We ran HSE06 on Sn5Si2Ge7 (R3m) and found that its density of states within about 0.4 eV of the Fermi energy is 0.042 states/eV per atom.